Computed values

Q: What does HISS give for a Ge dangling bond (backed by two Si and one Ge) with added OH near the interface of SiO2 on relaxed Si0.5Ge0.5(001) (0.5 Å into the Si0.5Ge0.5 from interface 2) (remark: one site in one model; the site was built around H, so may be tight; a lower structure may be missing; not checked against measurements)?
A: The binding energy (positive if bound) relative to a free OH radical (charge 0 before and after) is 3.78 eV, the binding energy (positive if bound) relative to a free OH radical (Fermi level at the VBM of Si0.5Ge0.5) is 3.78 eV, the binding energy (positive if bound) relative to a free OH radical (Fermi level at mid-gap of Si0.5Ge0.5) is 3.63 eV and the binding energy (positive if bound) relative to a free OH radical (Fermi level at the CBM of Si0.5Ge0.5) is 3.04 eV.